DFT results

When the neutral point defect Mg(i) in InMgSc2 (Pmmm) (32-site supercell, all Δμ = 0 relative to the elemental phases) is calculated with GGA-PBEsol, the formation energy is 2.88 eV.
When AlB2PAs2 (Imm2) is calculated with LDA, the me* is 0.35 m₀.
We ran r²SCAN on the neutral point defect H(i) in Na4O4Ti (P-1) (36-site supercell, all Δμ = 0 relative to the elemental phases) and found that its formation energy is 1.95 eV.
We ran r²SCAN on AlFe2(100) (I4/mmm) (film 4.3 angstroms in thickness) and found that its total magnetic moment per atom is 1.90 μ_B/atom.
We ran GGA-PBEsol on the neutral point defect V(Au) (site 3 of 4) in Ag4Au7Pd (P-1) (24-site supercell, all Δμ = 0 relative to the elemental phases) and found that its formation energy is 0.99 eV.
We ran HSE06 on the neutral point defect V(La) (next to 4 Ga and 4 Zn) in GaLa3Zn2 (Cmmm) (24-atom simulation cell) and found that its D(E) averaged from about 0.4 eV below to about 0.4 eV above EF is 0.819 states/eV per atom.
When the neutral point defect V(Mg) in CaMg4Sn3 (P4/mmm) (32-site supercell, all Δμ = 0 relative to the elemental phases) is calculated with BEEF-vdW (remark: doubtful: it includes the strain energy of another functional's geometry), the formation energy is 0.34 eV.
We ran HISS on BiO4Y(001) (P2/c) (film 10.9 angstroms in thickness) and found that its theoretical Eg (direct) is 3.277 eV.